Computed values

low-cristobalite SiO₂(101) (single-silanol coverage: 4.9 nm⁻²), band of the Si-O stretch of OH bonded to Si (mixed with the motion of the slab's own bonds; one mode per cell) at the reacting site after the step Mo(CO)6 → Mo(CO)5* + CO, 1.6 nm² per periodic cell; PBEsol (remark: such values missed their lab check in r2SCAN+rVV10; the product may have lower forms); harmonic wavenumber: 947 cm-1
clean Si(001)-2×1, band of the Si-H stretch of SiH3 bonded to C (the higher in wavenumber of 2 such; one mode per cell) at the reacting site after the step SiH4(g) → SiH3* + H* (at the two atoms of one dimer (bare Si and bare C)), 2.4 nm² cell; r2SCAN+rVV10 (remark: the structure has an imaginary mode, so may not be a minimum; the product may have lower forms); harmonic wavenumber: 2229 cm-1; anharmonic wavenumber (Morse estimate): 2152 cm-1; harmonic wavenumber with D in place of H: 1607 cm-1